| Crystal | Case | Theory | Remark | Ta 4f7/2 core-level binding energy relative to EF (calibrated against one experimental peak) [eV] | Ta 4f7/2 binding energy shift relative to the substrate peak [eV] |
|---|---|---|---|---|---|
| clean (110) surface of tantalum | surface Ta atom (bonded to H and 10 Ta, and to C and Pt of the adsorbate; level with the adsorbate-free surface's top heavy atom) beside reacted Pt(MeCp)Me3 (split into C8H13Pt (on Ta) and CH3 (on Ta)), coverage 0.81 per nm² | PBEsol ΔSCF on r²SCAN+rVV10 geometries | its lab check passed, but had no case like this; other products may be lower | 21.94 | 0.38 |